[r2SCAN+rVV10] NiC2N2H4S4 in P21/c: electron density of states mass = 6.4 m_e, effective density of conduction states at 300 K = 4e+20 per cm³, distance to the next conduction band = 0.00 eV, hole density of states mass = 22 m_e, effective density of valence states at 300 K = 2.5e+21 per cm³, distance to the next valence band = 0.00 eV
[r2SCAN+rVV10] 4H-lead(II) iodide: electron mass (in the ab plane) = 0.27 m_e, electron mass (along c) = 2.0 m_e